Calculated properties

Ba6SnNb4O18 (space group R-3m), F on O's site, site 18h at 0.16 0.84 0.53 by r2SCAN with HSE06 band edges (remark: further charges may be stable) -> zero-phonon line for hole capture in charge state 0 3.94 eV, Franck–Condon shift for hole capture at charge 0 0.67 eV, avg. phonon energy (h⁺ capture at q = 0) 73 meV, lower limit of the Huang-Rhys parameter for hole capture at q = 0 9.2, ΔEb (classical, nonradiative hole capture, q = 0) 4.00 eV, photoluminescence peak energy for radiative recombination of a valence-band hole with the defect in charge state 0 3.27 eV